r²SCAN+rVV10 run on Y3C (Immm, No. 71), (001)-oriented surface, terminated by Y over YC finished: E_surf = 0.98 J m⁻²
r²SCAN run on Hf2Pd2InSb (I-42d, No. 122), (101)-oriented surface, terminated by a half layer of Pd over HfSb finished: E_surf = 1.70 J m⁻²
r²SCAN+rVV10 run on ordered AgTe0.5S1.5 (Cmc21, No. 36), (010)-oriented surface, terminated by Ag2S2 over S finished: E_surf = 0.23 J m⁻²
r²SCAN+rVV10 run on Ca2Sn2S5 (Cmc21, No. 36), (100)-oriented surface, terminated by Ca2Sn2S5 over Ca2Sn2S5 finished: E_surf = 0.75 J m⁻²
r²SCAN+rVV10 run on Cd2Sn2As3P (C2), (100) surface, ending in half a plane of As over CdSn finished: E_surf = 0.75 J m⁻²
r²SCAN+U run on NiInGaF6 (P312), (11-22) surface, ending in F over NiInGaF4 finished: E_surf = 0.39 J m⁻²
r²SCAN run on Yb2(C2O4)(HPO3)2·4H2O (P-1), (01-1) surface, ending in H over OH finished: E_surf = 0.31 J m⁻²
r²SCAN run on ErMoB4 (Pbam, No. 55), (211)-oriented surface, terminated by Mo2B7 over Er2B finished: E_surf = 2.54 J m⁻²
r²SCAN run on RbNaTiO3 (C2/c, No. 15), (010)-oriented surface, terminated by Rb over O finished: E_surf = 0.67 J m⁻²
r²SCAN+U run on BaY2NiO5 (Immm), (011) surface, ending in half a plane of Ba over O finished: E_surf = 1.18 J m⁻²
r²SCAN+rVV10 run on RbHgSbSe3 (P21/c, No. 14), (001)-oriented surface, terminated by Hg over Se finished: E_surf = 0.39 J m⁻²
r²SCAN run on NaBeAs (P63/mmc, No. 194), (10-10)-oriented surface, terminated by Be (out of BeAs) over As (out of BeAs) and 2 Na finished: E_surf = 0.92 J m⁻²
r²SCAN run on BaAl4O7 (C2/c), (31-1) surface, ending in O (out of AlO) over half a plane of O, Al (out of AlO) and O finished: E_surf = 1.23 J m⁻²
r²SCAN+U run on LuMoO4 (C2/c, No. 15), (110)-oriented surface, terminated by LuO over O finished: E_surf = 1.21 J m⁻²
r²SCAN run on Ru2P (Pnma), (001) surface, ending in Ru over P finished: E_surf = 1.91 J m⁻²
r²SCAN run on ErMg2 (P63/mmc, No. 194), (10-11)-oriented surface, terminated by a half layer of Mg over 2 Mg finished: E_surf = 1.02 J m⁻²
r²SCAN run on YMgNi4 (F-43m), (100) surface, ending in half a plane of Y over 2 Ni finished: E_surf = 1.88 J m⁻²
r²SCAN run on SmOs4B4 (P42/n, No. 86), (110)-oriented surface, terminated by a half layer of Sm over B finished: E_surf = 2.33 J m⁻²
r²SCAN run on LaMgPd2Ge2 (P-3m1, No. 164), (10-10)-oriented surface, terminated by a half layer of LaMg over PdGe finished: E_surf = 1.41 J m⁻²
r²SCAN+rVV10 run on Rb2PtS2 (Immm, No. 71), (010)-oriented surface, terminated by S over Rb2Pt finished: E_surf = 0.67 J m⁻²
r²SCAN run on Magnéli phase V6O11, (102)-oriented surface, terminated by a half layer of O over a half layer of O and 2 O finished: E_surf = 1.10 J m⁻²
r²SCAN+rVV10 run on LaSbS (P4/nmm), (100) surface, ending in half a plane of LaSbS over LaSbS finished: E_surf = 1.02 J m⁻²
r²SCAN run on C15 LaRh2 (Fd-3m, No. 227), (110)-oriented surface, terminated by a half layer of Rh over LaRh finished: E_surf = 1.65 J m⁻²
r²SCAN+U run on Sr2CrTaO6 (Fm-3m), (111) surface, ending in half a plane of Cr over SrO3 finished: E_surf = 1.86 J m⁻²